First-principles data

When Zr4C2SbP [P-6m2, No. 187] is calculated with DFT-HSE06, the volume is 16.7 Å³ per atom.
We ran DFT-r2SCAN on ordered Cd0.8Hg0.2S [I-4m2, No. 119] and found that its volume is 25.5 Å³ per atom.
When SrCoF6 [R-3m] (+2.25% uniaxial strain along [1-100], other dimensions held) is calculated with DFT-PBEsol (remark: doubtful), the energy relative to the unstrained cell is 1.481 meV/atom and the uniaxial stress, positive in tension is 1.487 GPa.
We ran AM05 on ordered CdPbP1.5Sb0.5 [C2, No. 5] and found that its calculated band gap is 0.00 eV.
We ran DFT-r2SCAN on AcZn2PAs2N2 [Fmm2, No. 42] and found that its volume is 17.6 Å³ per atom.
When ordered Mg0.75Hg0.25S [P-43m, No. 215] (at 3 GPa) is calculated with PBEsol+D3(BJ), the volume is 21.9 Å³ per atom.
When InGaB2As3Sb [Cm, No. 8] is calculated with DFT-r2SCAN (remark: without LO-TO splitting), the highest zone-center phonon is 603 cm⁻¹.
When Zr2AlC [R3m, No. 160] (on the lattice of Ti2AlC) is calculated with OFR2, the density of states within about 0.2 eV of the Fermi level is 0.657 states/eV per atom and the mean Fermi velocity is 3.150 10⁵ m/s.